Calculated properties

At the optB88-vdW//rev-vdW-DF2 level, on-surface decomposition of Mo(N(CH3)2)4* to Mo(N(CH3)2)3* and N(CH3)2* on Mo(110) with an Zn coverage of 14.3 per nm² (lateral cell area: 1.75 nm²) (remark: the same calculation in rev-vdW-DF2 missed its lab check on clean surfaces' barriers; DFT didn't follow the whole path) shows an activation energy from the adsorbed reactant of 0.89 eV and a TS energy vs. gas-phase reactant of -0.25 eV.
At the HSE06 hybrid DFT level, a Zn(Al)-Mg(Al) pair in alpha-Al2O3 (R-3c, No. 167) (charge -1, spin 1/2, about C1 symmetry, nucleus: O with 3 Al at 1.82 to 1.92 Å and 1 Zn at 1.95 Å, 2.66 Å from the atom with the most spin) (remark: HSE06, which gave the structure, may spread the hole too far) shows a site-projected net spin of p character (PAW sphere) of 0.036 electrons.
According to harmonic transition-state theory on optB88-vdW//rev-vdW-DF2, the reaction Al(CH3)2Cl* → Al(CH3)Cl* + CH3* on Al-terminated Al3Ta(110) precovered with 15.1 F per nm² (1.4 nm² cell) (remark: the same calculation in rev-vdW-DF2 missed its lab check on clean surfaces' barriers; the layer has a lower arrangement that the search missed; the saddle has no imaginary mode on a rigid slab; the surface itself rearranges; counts from the reactant's rearranged layer; the search may have missed a lower arrangement of the layer; may include a further rebuilding of the surface; any barrier to entering the layer is left out; may be too fast, as any rise to the separated fragments isn't counted) has a log10 of the reactive uptake coefficient at 300 °C, excluding site blocking by the layer of -7.3.
According to r2SCAN+rVV10, a loss peak (mostly the antisymmetric C-H stretch of CH3 bonded to Al) in the infrared difference spectrum (after less before, reacting groups only, field normal to the surface, 20 cm-1 line width) of the step O-H* + O-AlMe2* → (O)2AlMe* + CH4 (earlier: AlMe3 monomer binds at O-H and loses Me as CH4) on amorphous InGaZnO4 with a surface OH density of 6.9 nm⁻² (A_cell = 1.2 nm²) (remark: such values missed their lab check in r2SCAN+rVV10; one small patch, and a learned potential made the glass; noisy force constants; the product may have lower forms) has a harmonic vibrational frequency of 3060 1/cm.
According to ωB97M-V/C-PCM//B3LYP-D4, Si–O bond cleavage in Si(OH)2F-OSiH3 (a cluster model of SiO2) by F⁻ in aqueous solution (no added explicit waters, c(etchant) = 1 mol dm⁻³, via an associative pathway) (remark: this method missed its lab check; with so few waters the separated reactants lie too high, so the etchant seems too reactive) has a G_rel of the reactant complex (RC) at 25 °C, with the infinitely separated reactants set to zero of -49.2 kJ/mol, a ΔG‡(TS1) vs. separated reactants (Si–F formation, 25 °C) of -31.6 kJ/mol, a Gibbs energy of the addition intermediate at 25 °C measured from the isolated reactants of -75.8 kJ/mol, a Gibbs energy of the Si–O cleavage transition state (TS2) at 25 °C measured from the reactants at infinite separation of -8.1 kJ/mol and a Gibbs free energy change from the separated reactants to the product complex at 25 °C of -36.0 kJ/mol.
According to PBEsol ΔSCF on r2SCAN+rVV10 geometries, a Cl atom (bonded to Ta of the surface) of adsorbed atomic Cl on distorted form of the adsorbate-free c-TaN(100) surface (surface concentration Γ = 0.65 nm⁻²) (remark: its lab check passed, but had no case like this; the thin slab distorts; the surface is metastable, as it has a lower form; the slab is probably too thin, so it may be 0.4 eV off) has a binding energy of the Cl 2p3/2 photoemission line (zero at the Fermi level, calibrated using one measured line) of 198.43 eV.
According to rev-vdW-DF2, SiHCl3 adsorbed on Co/Si-terminated CoSi(100) precovered with 13.7 Si per nm² (1.17 nm² cell) (remark: this method missed its lab check on clean surfaces) has an adsorption energy E_ads (negative = bound) of -0.44 eV.
According to PBEsol on HSE06 geometries, Al on C's site next to Be on C's site in C (Fd-3m) (charge 0, spin 1/2, about Cs symmetry, nucleus: C with 3 C at 1.51 to 1.58 Å, 1 Be at 1.64 Å and 1 Al at 2.17 Å, 4.11 Å from the atom with the most spin) has an isotropic ¹³C hyperfine coupling constant of 7.99 MHz, a ¹³C anisotropic hyperfine parameter b (A∥ = a + 2b) of 4.82 MHz and an integrated spin magnetization in the atom's Voronoi volume of 0.036 electrons.
At the r2SCAN meta-GGA level, Re (P63/mmc) (in tension along [2-1-10], other stresses relaxed) (remark: in r2SCAN the structure is unstable, or nearly so, even before it's strained; the structure may change to another form before the highest stress) shows a shortest Re–Re bond length at peak stress among bonds present in the unstrained crystal of 2.69 Å and a maximum Re-Re distance at maximum stress among pairs that are neighbors at zero strain of 3.15 Å.
At the optB88-vdW//rev-vdW-DF2 level, Cu(P(CH3)3)Cp adsorbed on Al-terminated θ-CuAl2(001) precovered with 3.3 (Cp) per nm² (lateral cell area: 1.83 nm²) (remark: the same calculation in rev-vdW-DF2 missed its lab check on clean surfaces; the search may have missed a lower arrangement of the layer) shows a formation energy (against Cu(P(CH3)3)Cp(g)) of -0.99 eV.
According to r2SCAN with HSE06 band edges + a polaron self-interaction correction, the point defect Nb(Ba) in tetragonal BaTiO3 (remark: the perfect host is probably unstable at 0 K; less sure for a partly filled d or f shell; the host's gap is unsure) has a (3+/2+) triple donor level above the valence band of 2.44 eV and a (3+/2+) triple donor level below the conduction band of 0.87 eV.
According to r2SCAN meta-GGA, H trapped at a vacancy of W in WSi2 (I4/mmm) (H next to 1 Si) has a shortest H-Si interatomic distance of 1.53 Å and a H–vacancy distance (vacancy on the nearest ideal W site) of 1.24 Å.